Calculated properties

Compound	Space group	Functional	Result
Y₂Pd₂In	Cmmm, No. 65	DFT-r2SCAN	optical absorption per unit volume of a small spherical particle in water between 400 and 700 nm 20 μm²/μm³; optical absorption per unit volume of a small spherical particle in water between 700 and 1350 nm 6.3 μm²/μm³
Cs₃KPu₂Br₉	P-1, No. 2	r²SCAN+U	mean Bader charge on cesium atoms 0.89 e; mean Bader charge on potassium atoms 0.83 e; mean Bader charge on plutonium atoms 1.74 e; mean Bader charge on bromine atoms -0.78 e
ThHTeBr	R3m	r²SCAN+rVV10	mean Bader basin volume V_Bader of Th 21.2 Å^3; mean Bader basin volume V_Bader of H 7.7 Å^3; mean Bader basin volume V_Bader of Te 41.7 Å^3; mean Bader basin volume V_Bader of Br 34.7 Å^3
Ru2NbGe	I4/mmm	DFT-r2SCAN	resistivity × MFP, worst axis 41.8 ×10⁻¹⁶ Ω m²